| formula | case | functional | remark | result |
|---|---|---|---|---|
| unsupported 4-cation-layer (001) slab cleaved from ferroelectric o-Hf0.5Zr0.5O2 (Pca21) | polar axis: c, ordering: alternate Hf/Zr planes, supercell: 1×2, O²⁻ transferred from negative to positive face: 1 per 53 Å² | r2SCAN on r2SCAN+rVV10 geometries | not checked against measurements; it may have no barrier to the lower form; only metastable | surface energy (mean of both faces) 2.0 J/m2; energy relative to the bulk monoclinic (P21/c) phase 874.7 meV per cation; vacuum level at the polarization's positive face minus that at its negative face 0.73 eV |
| isolated slab with 5 metal-atom layers built from bulk antipolar Pbca HfO2 in the (211) orientation | indices based on a 10.0 × 5.2 × 5.0 Å unit cell, bare surfaces | one-shot HSE06 on r2SCAN+rVV10 orbitals and geometries | not checked against measurements | surface energy (mean of both faces) 1.2 J/m2; energy relative to the bulk monoclinic (P21/c) phase 402.7 meV per cation; energy of the crystal that it was cut from relative to the bulk monoclinic (P21/c) phase 56.9 meV per cation |
| unsupported 8-cation-layer (011) slab cleaved from ferroelectric o-ZrO2 (Pca21) | c-axis polarization, 38 Å² cell, 2 H2O added to each surface, 1 H⁺ relocated from the positively poled to the negatively poled surface | LDA on r2SCAN+rVV10 geometries | not checked against measurements | surface energy (mean of both faces, relative to the crystal and free H2O at 0 K) 0.1 J/m2; energy relative to the bulk monoclinic (P21/c) phase and free H2O at 0 K 84.4 meV per cation; energy of the crystal that it was cut from relative to the bulk monoclinic (P21/c) phase 40.1 meV per cation |